First-principles data

| formula | symmetry | functional | remark | result |
|---|---|---|---|---|
| AlNF | No. 12 | AFQMC | - | E_coh 4.173 eV atom⁻¹ |
| RhAgPtAl5 | No. 156 | SCAN | doubtful: it includes the strain energy of another functional's geometry | enthalpy of formation -0.70 eV atom⁻¹ |
| N | Immm | r2SCAN+D3(BJ) | - | cell volume per atom 19.9 Å³ per atom |
| Co4Ga3Ge | No. 123 | DFT-PBEsol | - | lattice parameter a 2.843 Å; lattice constant c 11.47 Å; calculated density 9.274 g cm⁻³; average nearest-neighbor distance 2.455 Å |